InLuNi<sub>4</sub> in F-43m
functional: SevenNet-0 (machine-learned potential)
volume: 14 Å³/atom

AgGaGeSe<sub>4</sub> in I-4
functional: r2SCAN+D3(BJ)
energy of formation: -0.4 eV/atom

PPt<sub>3</sub>Sr in P4mm
functional: hybrid DFT (HSE06)
calculated band gap: 0.0 eV
expt.: PPt3Sr (P4/nmm): band gap = 0 eV (a metal, no gap)

carbon dioxide in C2, ε<sub>biax</sub> = -3% in the (001) plane, all other strains zero
functional: r2SCAN+D3(BJ)
mean electronic relative permittivity: 2.720
long-wavelength refractive index (mean over directions): 1.649
expt.: unstrained CO2 (cubic): refractive index = 1.4 (at 589 nm, solid CO2)